DFT results

| crystal | space group | theory | result | lab value |
|---|---|---|---|---|
| lithium copper tantalum sulfide LiCu₂TaS₄ | No. 111 | r2SCAN | shear modulus (Hill average) 15.04 GPa; Young's modulus (Hill average) 37.68 GPa; elastic constant C11 85.45 GPa; elastic constant C12 12.25 GPa; elastic constant C13 3.91 GPa; elastic constant C33 37.84 GPa | - |
| tantalum vanadium sulfide Ta₃VS₁₀ | No. 6 | PET-MAD-S 1.6+D3(BJ) (machine-learned potential) | shear modulus (Hill average) 11.24 GPa; Young's modulus (Hill average) 29.43 GPa; highest zone-centre vibration of the computed cell 608.0 cm⁻¹; Poisson's ratio (Hill average) 0.309 | - |
| magnesium orthogermanate (Mg₂GeO₄) | No. 74 | SevenNet-l3i5 (machine-learned potential) | shear modulus (Hill average) 72.77 GPa; Young's modulus (Hill average) 187.6 GPa; Poisson's ratio (Hill average) 0.289 | Mg2GeO4 (spinel, Fd-3m): shear modulus = 110 GPa (single crystal, 298 K) |
| Ga₂AlAs₂Sb | No. 44 | r2SCAN | shear modulus (Hill average) 41.33 GPa; Young's modulus (Hill average) 102.5 GPa; Poisson's ratio (Hill average) 0.239; longitudinal speed of sound in a polycrystal 4.967 km/s; transverse speed of sound in a polycrystal 2.908 km/s; elastic Debye temperature 329.2 K | - |
| zirconium(IV) selenide (ZrSe₂) | No. 227 | GFN1-xTB (tight binding) | shear modulus (Hill average) 14.07 GPa; Young's modulus (Hill average) 35.76 GPa; elastic constant C11 36.94 GPa; elastic constant C12 20.49 GPa; elastic constant C44 20.16 GPa; Poisson's ratio (Hill average) 0.271 | - |
| rubidium potassium cadmium silicide RbKCdSi | No. 38 | PBEsol | shear modulus (Hill average) 8.66 GPa; Young's modulus (Hill average) 22.20 GPa; highest zone-centre vibration of the computed cell 301.1 cm⁻¹; Poisson's ratio (Hill average) 0.282; longitudinal speed of sound in a polycrystal 2.959 km/s; transverse speed of sound in a polycrystal 1.631 km/s | - |
| FeIr₈ intermetallic | No. 139 | MACE-MPA-0 (machine-learned potential) | shear modulus (Hill average) 211.6 GPa; Young's modulus (Hill average) 536.4 GPa; elastic constant C11 686.4 GPa; elastic constant C12 196.5 GPa; elastic constant C13 270.5 GPa; elastic constant C33 610.8 GPa | - |
| strontium palladium silicide SrPd₄Si₂ | No. 136 | PET-OMAD-S (machine-learned potential) | shear modulus (Hill average) 49.58 GPa; Young's modulus (Hill average) 132.6 GPa; elastic constant C11 178.4 GPa; elastic constant C12 102.8 GPa; elastic constant C13 119.9 GPa; elastic constant C33 179.6 GPa | - |